{"compound": "CaAuInGa", "space_group": "C2/m", "method": "r2SCAN", "hyperbolic window width [eV]": 0.00, "average interband ε₂ between 800 and 2500 nm": 33}
{"compound": "Cu5ZnGe", "space_group": "C2/c", "method": "r2SCAN", "hyperbolic window width [eV]": 0.00, "average interband ε₂ between 800 and 2500 nm": 39}
{"compound": "UNi2Ge2", "space_group": "I4/mmm", "method": "r2SCAN", "hyperbolic window width [eV]": 0.00, "average interband ε₂ between 800 and 2500 nm": 37}
{"compound": "LaNi6Cu6", "space_group": "Immm", "method": "r2SCAN", "hyperbolic window width [eV]": 0.00, "average interband ε₂ between 800 and 2500 nm": 45}
{"compound": "Pt5As", "space_group": "C2/m", "method": "r2SCAN", "hyperbolic window width [eV]": 0.00, "average interband ε₂ between 800 and 2500 nm": 60}
{"compound": "Sc3Ni2Al4", "space_group": "P-6", "method": "r2SCAN", "hyperbolic window width [eV]": 0.44, "average interband ε₂ between 800 and 2500 nm": 33}
{"compound": "HfCuZn2", "space_group": "Cmcm", "method": "r2SCAN", "hyperbolic window width [eV]": 0.00, "average interband ε₂ between 800 and 2500 nm": 34}
{"compound": "Sr3Au3Zn8", "space_group": "Immm", "method": "r2SCAN", "hyperbolic window width [eV]": 0.00, "average interband ε₂ between 800 and 2500 nm": 40}
{"compound": "LaCu2Ag", "space_group": "R-3m", "method": "r2SCAN", "hyperbolic window width [eV]": 0.00, "average interband ε₂ between 800 and 2500 nm": 34}
{"compound": "CaYIn", "space_group": "P3m1", "method": "r2SCAN", "hyperbolic window width [eV]": 0.00, "average interband ε₂ between 800 and 2500 nm": 33}
{"compound": "ZrTi2Rh2In3", "space_group": "Amm2", "method": "r2SCAN", "hyperbolic window width [eV]": 0.00, "average interband ε₂ between 800 and 2500 nm": 49}
{"compound": "BaPt2GaSn", "space_group": "P4/nmm", "method": "r2SCAN", "hyperbolic window width [eV]": 0.00, "average interband ε₂ between 800 and 2500 nm": 38}
{"compound": "Mg2RhIn", "space_group": "P63/mmc", "method": "r2SCAN", "hyperbolic window width [eV]": 0.00, "average interband ε₂ between 800 and 2500 nm": 23}
{"compound": "SrAg2Zn3", "space_group": "P6/mmm", "method": "r2SCAN", "hyperbolic window width [eV]": 0.00, "average interband ε₂ between 800 and 2500 nm": 28}
{"compound": "TiNb5Rh6", "space_group": "Immm", "method": "r2SCAN", "hyperbolic window width [eV]": 0.00, "average interband ε₂ between 800 and 2500 nm": 61}
{"compound": "BaAg4In6", "space_group": "P-6m2", "method": "r2SCAN", "hyperbolic window width [eV]": 0.00, "average interband ε₂ between 800 and 2500 nm": 68}
{"compound": "Mg7Zn2In2", "space_group": "C2/m", "method": "r2SCAN", "hyperbolic window width [eV]": 0.00, "average interband ε₂ between 800 and 2500 nm": 86}
{"compound": "Sr3Zn2Al9", "space_group": "Immm", "method": "r2SCAN", "hyperbolic window width [eV]": 0.00, "average interband ε₂ between 800 and 2500 nm": 43}
{"compound": "RhPdZn2", "space_group": "P4/mmm", "method": "r2SCAN", "hyperbolic window width [eV]": 0.00, "average interband ε₂ between 800 and 2500 nm": 20}
{"compound": "Ca2Pt4GeAs3", "space_group": "P-4m2", "method": "r2SCAN", "hyperbolic window width [eV]": 0.00, "average interband ε₂ between 800 and 2500 nm": 29}
{"compound": "AgGa4", "space_group": "Cmcm", "method": "r2SCAN", "hyperbolic window width [eV]": 0.00, "average interband ε₂ between 800 and 2500 nm": 58}
{"compound": "Y2Rh4Ga5", "space_group": "Fmmm", "method": "r2SCAN", "hyperbolic window width [eV]": 0.00, "average interband ε₂ between 800 and 2500 nm": 33}
{"compound": "Cu6Ga", "space_group": "R-3", "method": "r2SCAN", "hyperbolic window width [eV]": 0.00, "average interband ε₂ between 800 and 2500 nm": 22}
{"compound": "Sc4PdGa3", "space_group": "P4/mmm", "method": "r2SCAN", "hyperbolic window width [eV]": 0.00, "average interband ε₂ between 800 and 2500 nm": 36}